DFT results

Task: estimate the mBEEF result for IrLaPt₃Rh [Imma, No. 74].
Answer: density of states within about 0.4 eV of the Fermi level 0.728 states/eV per atom

Task: estimate the r2SCAN result for Co₂PdSe₄ [P1, No. 1] (atomic ordering with Cm symmetry).
Answer: density of states within about 0.4 eV of the Fermi level 0.494 states/eV per atom and energy relative to the C2/m order 53.76 meV/atom

Q: What does r2SCAN give for NbRh₂ [P6₃/mmc, No. 194] (in the unit cell of NbCo₂)?
A: The density of states within about 0.4 eV of the Fermi level is 1.005 states/eV per atom.

Task: estimate the AM05 result for LaRh₂Si₂ [I4/mmm, No. 139].
Answer: density of states within about 0.4 eV of the Fermi level 0.527 states/eV per atom